First-principles data

Crystal	Case	Functional	Remark	min. d(W–Re), adsorbate W to surface Re [Å]
WF₆ on clean Re(0001)	undissociated, 0.95 molecules/nm²	rev-vdW-DF2	partly dissociated, with a bond stretched by over 18%; at best metastable, as a reacted form is lower in r2SCAN+rVV10	2.59